Simulation summary

Q: What does r²SCANh give for Cs3In5Si4O14 (space group P-6m2)?
A: The ΔHf is -2.16 eV per atom.

Q: What does r2SCAN meta-GGA give for SrBiNbO5 (space group Pna21)?
A: The volume per atom is 14.5 Å³/atom.

Q: What does HSE06 hybrid DFT give for ordered Mg0.5Zn0.5Te (space group Pna2_1, orthorhombic)?
A: The volume per atom is 31.4 Å³/atom.

Q: What does r2SCAN meta-GGA give for the (010) surface of Hf5TiN5 (space group C2/m)?
A: The specific surface energy is 1.63 J/m².

Task: estimate the r²SCAN+U result for BaNi4O8 (space group R-3m, rhombohedral).
Answer: G 46 GPa and Young's modulus of elasticity 119 GPa

Q: What does r²SCAN+rVV10 give for F4MgNa2 (space group I4/mmm, tetragonal)?
A: The magnetic moment is 0.00 μ_B/atom.

Task: estimate the r²SCAN+rVV10 result for BiMnSi2 (space group P-1, triclinic).
Answer: volume per atom 18.1 Å³/atom

Q: What does DFT-LDA give for NaPtBi (space group P63/mmc)?
A: The volume per atom is 20.1 Å³/atom.

Q: What does r2SCAN meta-GGA give for FeMnZr (space group Amm2, orthorhombic)?
A: The maximum local magnetic moment is 3.12 μ_B, the spontaneous magnetization is 0.72 T, the absolute value of the spin polarization at EF is 10 % and the energy of the lowest non-ferromagnetic order relative to the ferromagnetic state is -34 meV per magnetic atom.

Task: estimate the r2SCAN meta-GGA result for BaCr2Te4 (space group P2_1/m, monoclinic).
Answer: volume per atom 32.8 Å³/atom

Q: What does r2SCAN meta-GGA give for Ag2ReCl6 (silver hexachlororhenate(IV)) (space group P-31m, trigonal)?
A: The stabilisation energy of spiral magnetic order with respect to the lowest-energy collinear order is 0.6 meV per magnetic atom, the magnitude of the spin-spiral wave vector q is 432 ° per nm and the spin-spiral period length 2π/q is 8 angstrom.

Task: estimate the r²SCAN+rVV10 result for AgAuH2O2 (space group C2, monoclinic).
Answer: mass per unit volume 7.95 g/cm3, formation energy with respect to competing phases 101 meV atom⁻¹ and cohesion energy 3.42 eV per atom

Q: What does r2SCAN meta-GGA give for the (101) CdGeLi2Sn surface (space group Imma, orthorhombic)?
A: The specific surface energy is 0.55 J/m².

Task: estimate the r²SCAN+rVV10 result for O18Pb5SnTi6 (space group P4mm, tetragonal).
Answer: bulk modulus B 83 GPa

Q: What does r2SCAN meta-GGA give for Lu2FeCoC2 (space group P-4m2)?
A: The maximum local magnetic moment is 1.90 μ_B, the spontaneous magnetization is 0.00 T, the absolute value of the spin polarization at EF is 0.00 % and the energy of the lowest non-ferromagnetic order relative to the ferromagnetic state is -107 meV per magnetic atom.

Task: estimate the r2SCAN meta-GGA result for the (10-10) Ge2S14Y6Zn surface (space group P3, trigonal).
Answer: specific surface energy 0.69 J/m²